Simulation summary

transition-state theory on rev-vdW-DF2//r²SCAN+rVV10 (no better than guessing on published processes) predicts that the initial uptake of tricarbonyl(trimethylenemethane)ruthenium after the inhibitor benzaldehyde (100 Pa; a full layer wherever it stays) on bare Ru(0001) versus methylated amorphous SiO2 (a model of SiOCH), with 2.8 Si-CH3 and 1.4 OH per nm² (precursor at 10 Pa) (remark: this method missed its lab check on sticking probabilities; first steps on ideal surfaces, not a film's selectivity; one patch of a glass that a learned potential made; the limits are for a further step that takes 1 s or no time; the slab may have a lower form; this approach missed its lab check on selectivity; uptake on Ru(0001) may be too high; uptake on SiOCH is rough) has a lower estimate of log10 of the relative uptake rate, Ru(0001) vs. SiOCH, at T = 250 °C of -6.6, a lower estimate of log10 of the relative uptake rate, Ru(0001) vs. SiOCH, at T = 350 °C of -5.7, an upper bound on log10 of the uptake-rate ratio, Ru(0001) to SiOCH, at 250 °C of -4.3 and an upper bound on log10 of the uptake-rate ratio, Ru(0001) to SiOCH, at 350 °C of -1.5.